amorphous InGaZnO4, O atom (bonded to 1 In, 1 Ga and 1 Zn; 3.28 Å from the defect) at an O vacancy (charge +2; the missing O was bonded to 3 In and 1 Zn; nearest metals In at 2.1 Å, Zn at 2.2 Å, In at 2.4 Å, In at 2.9 Å and Ga at 3.0 Å) by LAK on r²SCAN geometries (remark: such values missed their lab check; a learned potential made the glass) → quadrupole coupling C_Q of ¹⁷O 4.82 MHz